Pb4C2SnGe (P3m1) (2 + 2 superlattice) was studied in DFT (PBE), where its DOS near EF (about ±0.4 eV) equals 0.446 states/eV per atom. Within DFT (PBE), ordered Zr₀.₅Ti₀.₅Si (P2₁/m) is found to have a DOS near EF (about ±0.4 eV) of 0.387 states/eV per atom. HfTiWMoSi4 (Pm) (2 + 2 superlattice) was studied in DFT (PBEsol), where its DOS near EF (about ±0.4 eV) equals 0.482 states/eV per atom. Cl1 Cs1 I2 Sn1 (P4/mmm) was studied in MS2 (remark: doubtful: it includes the strain energy of another functional's geometry), where its ΔEf equals -1.23 eV per atom.